DFT results

gaseous BMe2(CH2Ph), name: (benzyl)dimethylborane | ωB97M-V without VV10//ωB97X-D3(BJ) | dipole moment: 0.56 D
gaseous Ta(N(CH3)2)(CH3)2Cl2 | ωB97X-D3(BJ) | dipole moment: 3.00 D